Simulation summary

α-cristobalite SiO2(101) with 4.9 Q³ silanols/nm², surface O atom (bonded to Si, and to Hf of the adsorbate; 0.3 Å below the adsorbate-free surface's top heavy atom) beside the adsorbed product of the step O-HfCl3* + H2O → O-HfCl2(OH)* + HCl (earlier: HfCl4 binds at O-H and loses Cl as HCl), surface concentration Γ = 0.61 nm⁻² by HSE06 ΔSCF on r²SCAN+rVV10 geometries (remark: its lab check passed, but had no case like this; the product may have lower forms) → O 1s BE (vs. E_vac of the adsorbate-free surface, one-point calibration to experiment) 537.41 eV, O 1s binding energy shift relative to the substrate peak -0.54 eV